Calculated properties

Calculations on a pair made of an oxygen self-interstitial and zirconium replacing hafnium in monoclinic HfO2 (net charge 0, oxygen site of coordination number 3, defect symmetry C1) with HSE06 at r²SCAN's lattice yield a bond length O-O (at the defect) of 1.450 Å.
With r²SCAN+rVV10, we obtain for an O atom (in O2; bonded to O, and to Si of the surface) of reacted O2 (turned into CH3O2 (with CH3 from the slab, on Si)) on amorphous SiO2 bearing 4.1 silicon-bound CH3 groups per square nanometer (coverage 0.69 × 10¹⁴ cm⁻²) (remark: one small patch, and a learned potential made the glass; other products may be lower) a bond length O-O of 1.47 Å, a bond length O-Si (to the surface) of 1.66 Å and a height above the adsorbate-free surface's top heavy atom of -0.3 Å.